Q: What does r2SCAN give for RbBaFe4P4 (P4/mmm)?
A: The volume is 20.0 Å³/atom.

Q: What does r2SCAN give for SrSb2 (P2_1/m)?
A: The volume is 32.5 Å³/atom.

Task: estimate the r2SCAN result for MgIrZn2 (I4/mmm).
Answer: volume 14.3 Å³/atom

Q: What does r²SCAN+rVV10 give for CsZr2O3N (P-1)?
A: The volume is 18.6 Å³/atom.